{"formula": "monoclinic HfO2", "sg": "P2_1/c, monoclinic", "case": "(S_O + In_Hf) complex, charge -1, on the O site with 3 Hf at 2.04 to 2.14 Å, atom: S with 1 In at 2.32 Å, 4 Hf at 2.41 to 3.10 Å and 6 O at 2.71 to 2.93 Å, part of the defect", "xc": "HSE06 ΔSCF on r²SCAN geometries", "remark": "such values missed their lab check, which had only other elements", "S 2p BE shift referenced to the sulfur-on-oxygen defect with charge 0 [eV]": -0.04}
{"formula": "non-crystalline SiO2 on top of a single MoS2 monolayer", "case": "S atom (bonded to 1 F at 1.57 Å and 3 Mo at 2.33 to 2.34 Å; bonded to the added F; 1.8 Å into the monolayer MoS2 from the interface) at an S vacancy with added 2 F (charge +2; 1.2 Å into the monolayer MoS2 from the interface) in a stack", "xc": "HSE06 ΔSCF on HSE06+D3(BJ) geometries", "remark": "atoms' shifts narrowly missed their lab check; one small model of the interface", "ΔE_B(S 2p) relative to the mean defect-free monolayer MoS2 line [eV]": 3.99}
{"formula": "CaO", "sg": "Fm-3m, cubic", "case": "in shear on (001) along [110], other stresses relaxed", "xc": "DFT-PBEsol", "remark": "the same calculation in r2SCAN missed its lab check", "theoretical strength in shear τ_th (first local maximum of the Cauchy stress) [GPa]": 13.2}
{"formula": "bare amorphous Al2O3", "case": "Ti atom (bonded to 4 Cl, and to 2 O of the surface) of intact adsorbed TiCl4, coverage 0.90 per nm²", "xc": "r²SCAN on r²SCAN+rVV10 geometries", "remark": "one small patch, and a learned potential made the glass; at best metastable, as a reacted form is lower", "atoms-in-molecules (AIM) charge on Ti in the ground state [e]": 2.12}